Simulation summary

rutile TiO2 with 4 La for Ti and 2 O vacancies in 8 formula units, lowest arrangement found, stress-free, space group Cc / r2SCAN+rVV10 (remark: not checked against measurements; the rutile cell is probably only metastable; the rutile cell is partly reconstructed) / effective coordination number of Ti 4.7 / largest deviation of Ti from its ideal lattice site 0.52 Å / largest deviation of O from its ideal lattice site 0.91 Å
rutile-structured TiO2 with Ti-site co-substitution of 1 Be and 2 Ta per 16-f.u. supercell, lowest arrangement found, stress-free, space group Cm / r2SCAN+rVV10 (remark: not checked against measurements; the rutile cell is partly reconstructed; the rutile cell can't hold a distortion that may lower it) / effective coordination number of Ti 5.8 / largest deviation of Ti from its ideal lattice site 0.16 Å / average Ta bond length 1.963 Å / shortest bond distance involving tantalum 1.867 Å / effective coordination number of Ta 5.6 / largest deviation of Ta from its ideal lattice site 0.20 Å
polar orthorhombic (Pca21) ZrO2 with Ti on 12.5% of the cation sites, stress-free, one quasi-random Zr28Ti4O64 cell / r2SCAN+rVV10 / effective coordination number of Ti 5.8 / average bond length of Ti 2.004 Å / effective coordination number of Zr 6.7 / average bond length of Zr 2.139 Å / effective coordination number of O 3.3 / average bond length of O 2.118 Å
perovskite cell of 8 CaTiO3 units with 1 of its titanium atoms replaced by germanium, stress-free, space group P-1 / r2SCAN+rVV10 (remark: not checked against measurements) / effective coordination number of Ti 6 / largest deviation of Ti from its ideal lattice site 0.00 Å / average Ge bond length 1.908 Å / shortest bond distance involving germanium 1.902 Å / effective coordination number of Ge 6 / largest deviation of Ge from its ideal lattice site 0.00 Å
anatase TiO2:Sn (4 Sn_Ti per 8 f.u.), one quasi-random cell, stress-free, space group P2221 / r2SCAN+rVV10 (remark: not checked against measurements) / effective coordination number of Ti 6 / largest deviation of Ti from its ideal lattice site 0.10 Å / largest deviation of O from its ideal lattice site 0.15 Å
tetragonal (P42/nmc) Hf0.5Zr0.5O2 with Ti on 6.25% of the cation sites, clamped to the polar phase's (001) plane at 0% biaxial strain, in its own lowest orientation, one quasi-random Hf15Zr15Ti2O64 cell / r2SCAN+rVV10 / effective coordination number of Ti 4.6 / average bond length of Ti 1.906 Å / effective coordination number of Hf 6.2 / average bond length of Hf 2.117 Å / effective coordination number of Zr 6.5 / average bond length of Zr 2.144 Å
polar orthorhombic (Pca21) ZrO2 with Ti on 12.5% of the cation sites, (001) film at 0% biaxial strain, one quasi-random Zr28Ti4O64 cell / r2SCAN+rVV10 / effective coordination number of Ti 5.8 / average bond length of Ti 2.000 Å / effective coordination number of Zr 6.7 / average bond length of Zr 2.139 Å / effective coordination number of O 3.3 / average bond length of O 2.117 Å
Ruddlesden-Popper Sr3Ti2O7, (001) film at 0% biaxial strain, space group I4/mmm / r2SCAN+rVV10 (remark: not checked against measurements) / effective coordination number of Ti 6 / largest deviation of Ti from its ideal lattice site 0.04 Å / largest deviation of O from its ideal lattice site 0.05 Å
Ti-substituted HfO2 with the tetragonal P42/nmc structure and an Ti cation fraction of 6.25%, clamped to the polar phase's (111) plane at +3% biaxial strain, in its own lowest orientation, one quasi-random Hf30Ti2O64 cell / r2SCAN+rVV10 (remark: the tetragonal cell is distorted, and is tetragonal only on average) / effective coordination number of Ti 4.9 / average bond length of Ti 1.926 Å / effective coordination number of Hf 6.4 / average bond length of Hf 2.125 Å / effective coordination number of O 3.1 / average bond length of O 2.110 Å
perovskite SrTiO3 with 1 Sc for Ti and 1 F for O in 8 formula units, lowest arrangement found, stress-free, space group Cm / r2SCAN+rVV10 (remark: not checked against measurements) / effective coordination number of Ti 5.8 / largest deviation of Ti from its ideal lattice site 0.16 Å / average Sc bond length 2.040 Å / shortest bond distance involving scandium 2.011 Å / effective coordination number of Sc 6 / largest deviation of Sc from its ideal lattice site 0.05 Å
Ruddlesden-Popper Ca2TiO4, stress-free, space group Pbca / r2SCAN+rVV10 (remark: not checked against measurements) / effective coordination number of Ti 6 / largest deviation of Ti from its ideal lattice site 0.00 Å / largest deviation of O from its ideal lattice site 0.37 Å
perovskite BaTiO3 with 2 Al for Ti and 1 O vacancy in 8 formula units, lowest arrangement found, stress-free, space group P4mm / r2SCAN+rVV10 (remark: not checked against measurements) / effective coordination number of Ti 5.4 / largest deviation of Ti from its ideal lattice site 0.17 Å / average Al bond length 1.886 Å / shortest bond distance involving aluminum 1.772 Å / effective coordination number of Al 4.8 / largest deviation of Al from its ideal lattice site 0.32 Å
Ti-substituted ZrO2 with the tetragonal P42/nmc structure and an Ti cation fraction of 6.25%, clamped to the polar phase's (111) plane at +2% biaxial strain, in its own lowest orientation, one quasi-random Zr30Ti2O64 cell / r2SCAN+rVV10 / effective coordination number of Ti 4.8 / average bond length of Ti 1.930 Å / effective coordination number of Zr 6.3 / average bond length of Zr 2.139 Å / effective coordination number of O 3.1 / average bond length of O 2.122 Å
perovskite SrTiO3 with 1 Sr vacancy and 1 O vacancy in 8 formula units, lowest arrangement found, stress-free, space group Cm / r2SCAN+rVV10 (remark: not checked against measurements) / effective coordination number of Ti 5.5 / largest deviation of Ti from its ideal lattice site 0.15 Å / largest deviation of O from its ideal lattice site 0.27 Å
Zn-doped rutile TiO2 with 1 Zn replacing Ti and 1 O vacancy per 8 formula units, lowest arrangement found, stress-free, space group Cm / r2SCAN+rVV10 (remark: not checked against measurements) / effective coordination number of Ti 5.4 / largest deviation of Ti from its ideal lattice site 0.39 Å / largest deviation of O from its ideal lattice site 0.17 Å
4-formula-unit perovskite SrTiO3 cell containing 1 Mg in place of Ti and 1 vacant O site, lowest arrangement found, stress-free, space group Pm / r2SCAN+rVV10 (remark: not checked against measurements) / effective coordination number of Ti 5.5 / largest deviation of Ti from its ideal lattice site 0.15 Å / average Mg bond length 2.010 Å / shortest bond distance involving magnesium 1.912 Å / effective coordination number of Mg 4.7 / largest deviation of Mg from its ideal lattice site 0.17 Å
Al-doped rutile TiO2 with 2 Al replacing Ti and 1 O vacancy per 8 formula units, lowest arrangement found, (101) film strained 50% of the way to the lattice of IrO2, space group P1 / r2SCAN+rVV10 (remark: not checked against measurements) / effective coordination number of Ti 5.4 / largest deviation of Ti from its ideal lattice site 0.44 Å / largest deviation of O from its ideal lattice site 0.28 Å
perovskite polymorph of BaTiO3, (001) film clamped to the lattice of SrMoO3, space group Cm / r2SCAN+rVV10 (remark: not checked against measurements) / effective coordination number of Ti 5.2 / largest deviation of Ti from its ideal lattice site 0.18 Å / largest deviation of O from its ideal lattice site 0.04 Å
perovskite polymorph of BaTiO3, (111) film at +2% biaxial strain, space group Cm / r2SCAN+rVV10 (remark: not checked against measurements) / effective coordination number of Ti 4.6 / largest deviation of Ti from its ideal lattice site 0.24 Å / largest deviation of O from its ideal lattice site 0.04 Å
perovskite CaTiO3, (110) film at +2% biaxial strain, space group Pna21 / r2SCAN+rVV10 (remark: not checked against measurements) / effective coordination number of Ti 5.8 / largest deviation of Ti from its ideal lattice site 0.10 Å / largest deviation of O from its ideal lattice site 0.46 Å
RP-type layered perovskite Ca3Ti2O7, (001) film at -2% biaxial strain, space group Cmc21 / r2SCAN+rVV10 (remark: not checked against measurements) / effective coordination number of Ti 6 / largest deviation of Ti from its ideal lattice site 0.07 Å / largest deviation of O from its ideal lattice site 0.45 Å
perovskite CdTiO3, stress-free, space group Pna21 / r2SCAN+rVV10 (remark: not checked against measurements) / effective coordination number of Ti 5.8 / largest deviation of Ti from its ideal lattice site 0.08 Å / largest deviation of O from its ideal lattice site 0.55 Å
Al-doped rutile TiO2 with 2 Al replacing Ti and 1 O vacancy per 16 formula units, lowest arrangement found, (101) film clamped to the lattice of MoO2, space group P1 / r2SCAN+rVV10 (remark: not checked against measurements; the rutile cell can't hold a distortion that may lower it; for one orientation of the dopants) / effective coordination number of Ti 5.1 / largest deviation of Ti from its ideal lattice site 0.45 Å / largest deviation of O from its ideal lattice site 0.18 Å
Ti-substituted Hf0.5Zr0.5O2 with the tetragonal P42/nmc structure and an Ti cation fraction of 18.8%, stress-free, one quasi-random Hf13Zr13Ti6O64 cell / r2SCAN+rVV10 (remark: the tetragonal cell is distorted, and is tetragonal only on average) / effective coordination number of Ti 5.0 / average bond length of Ti 1.934 Å / effective coordination number of Hf 6.3 / average bond length of Hf 2.114 Å / effective coordination number of Zr 6.4 / average bond length of Zr 2.133 Å
perovskite CaTiO3 containing 1 Ca vacancy and 2 interstitial H per 8 formula units, lowest arrangement found, stress-free, space group P1 / r2SCAN+rVV10 (remark: not checked against measurements) / effective coordination number of Ti 5.6 / largest deviation of Ti from its ideal lattice site 0.18 Å / largest deviation of O from its ideal lattice site 0.58 Å / average H bond length 0.969 Å / shortest bond distance involving hydrogen 0.968 Å / effective coordination number of H 1
Ti-doped monoclinic Hf0.5Zr0.5O2 (P21/c) with 12.5% of cation sites substituted, clamped to the polar phase's (111) plane at 0% biaxial strain, in its own lowest orientation, one quasi-random Hf14Zr14Ti4O64 cell / r2SCAN+rVV10 (remark: the monoclinic phase is strongly distorted) / effective coordination number of Ti 5.3 / average bond length of Ti 1.969 Å / effective coordination number of Hf 6.4 / average bond length of Hf 2.117 Å / effective coordination number of Zr 6.1 / average bond length of Zr 2.115 Å
RP-type layered perovskite Sr2TiO4, (001) film at 0% biaxial strain, space group I4/mmm / r2SCAN+rVV10 (remark: not checked against measurements) / effective coordination number of Ti 6 / largest deviation of Ti from its ideal lattice site 0.00 Å / largest deviation of O from its ideal lattice site 0.04 Å
Ga-doped rutile TiO2 with 2 Ga replacing Ti and 1 O vacancy per 8 formula units, lowest arrangement found, (110) film clamped to the lattice of RuO2, space group P1 / r2SCAN+rVV10 (remark: not checked against measurements; for one orientation of the dopants) / effective coordination number of Ti 5.5 / largest deviation of Ti from its ideal lattice site 0.34 Å / largest deviation of O from its ideal lattice site 0.26 Å
polar orthorhombic (Pca21) HfO2 with Ti on 12.5% of the cation sites, (111) film at 0% biaxial strain, one quasi-random Hf28Ti4O64 cell / r2SCAN+rVV10 / effective coordination number of Ti 6.1 / average bond length of Ti 2.021 Å / effective coordination number of Hf 6.8 / average bond length of Hf 2.126 Å / effective coordination number of O 3.4 / average bond length of O 2.109 Å
perovskite PbTiO3, (001) film at +3% biaxial strain, space group Pmc21 / r2SCAN+rVV10 (remark: not checked against measurements; functionals give different space groups) / effective coordination number of Ti 4.4 / largest deviation of Ti from its ideal lattice site 0.35 Å / largest deviation of O from its ideal lattice site 0.05 Å
(111) superlattice composed of the perovskites SrTiO3 and SrSnO3, 2 and 2 cation planes in turn, stress-free, space group Pc / r2SCAN+rVV10 (remark: not checked against measurements) / effective coordination number of Ti 6 / largest deviation of Ti from its ideal lattice site 0.02 Å / average Sn bond length 2.039 Å / shortest bond distance involving tin 2.025 Å / effective coordination number of Sn 6 / largest deviation of Sn from its ideal lattice site 0.03 Å
perovskite-type BaTiO3 with 1 Ti atom and 2 O atoms removed from a cell of 8 formula units, lowest arrangement found, stress-free, space group Cm / r2SCAN+rVV10 (remark: not checked against measurements) / effective coordination number of Ti 4.9 / largest deviation of Ti from its ideal lattice site 0.24 Å / largest deviation of O from its ideal lattice site 0.29 Å